Computed values

r²SCAN+rVV10 gives F adatom on SH/H-terminated Ge(100)-(2×1) (one of each per dimer, all SH on the same side of the row) (at an adsorbate coverage of 0.78 per square nanometre) (remark: a bond of the surface opens) a deformation energy of the surface of 1.48 eV, an interaction energy of the deformed adsorbate and surface of -4.92 eV, a nonlocal dispersion term of the adsorption energy of -0.09 eV, a zero-point energy change on adsorption of 0.05 eV and a highest harmonic wavenumber of the adsorbate of 577 cm-1.
r2SCAN gives chlorine substituting for oxygen in amorphous InGaZnO$_{4}$ with a low density of 4.75 g/cm³ (where the host O had one 1.80 Å bond to Ga and two bonds to Zn of 1.91 and 2.10 Å) (remark: a learned potential made the glass; not checked against measurements; one site in one model) a reaction energy of filling the O vacancy (negative if favourable) (from ½Cl2, charge 0 when empty and +1 when filled, Fermi level at the conduction band minimum) of -2.48 eV and a reaction energy of filling the O vacancy (negative if favourable) (from ½Cl2, charge +2 when empty and +1 when filled, Fermi level at the conduction band minimum) of -4.07 eV.
r²SCAN+rVV10 predicts that a Pbcn SnO$_{2}$ (110) slab model (α-PbO$_{2}$ prototype, 4 cation layers, no substrate) (clean slab, indexed to a 4.7 × 5.7 × 5.2 Å bulk cell) (remark: the same calculation in HSE06 missed its lab check; the k-mesh can miss a band edge) has an ionisation energy (from the bulk band edge, mean of both faces) of 7.92 eV.
HSE06-D3(BJ)//r²SCAN+rVV10 predicts that the reaction Si-H* + SiH3(NSi2H6) → Si-SiH3* + disilazane (ligand exchange on a hydrogen-ended surface) on hydrogen-passivated Si(100)-2×1 surface with one H bonded to each dimer Si atom (slab area 1.18 nm² per cell) (remark: not checked against measurements) has an activation barrier (from the adsorbed state) of 1.51 eV, a transition-state energy (relative to the separated reactants) of 0.87 eV, a reverse barrier (from the adsorbed products) of 1.21 eV and an overall barrier (largest rise from any state to a later one, desorption included) of 1.51 eV.